Computed values

BiCaAu (space group F-43m, cubic) was studied in SCAN, where its computed band gap equals 0.00 eV. CdHfO3 (space group R-3) (on the lattice of MgHfO3) was studied in TASK, where its computed band gap equals 5.24 eV. Within HSE06 hybrid DFT, Ag4KCs3O4 (space group P1, triclinic) is found to have a computed band gap of 2.62 eV. Within DD-r2SCANH, Cs2HgClBr3 (space group Immm) (-1% biaxial strain in the (100) plane) is found to have a computed band gap of 3.36 eV. La4Au2O (space group I4/mmm) was studied in HSE06 hybrid DFT, where its computed band gap equals 0.00 eV. Ba2Ca6ZnAg3 (space group I4mm) was studied in HSE06 hybrid DFT, where its computed band gap equals 0.00 eV. Bi2Ti3 (space group R-3m, rhombohedral) was studied in r2SCAN meta-GGA, where its computed band gap equals 0.00 eV. PbHf2 (space group Cmcm, orthorhombic) (fixed Ti2Pb cell) was studied in HSE06 hybrid DFT (remark: doubtful: it relaxed to a cell whose proportions differ from the given one's by over 8%), where its computed band gap equals 0.00 eV.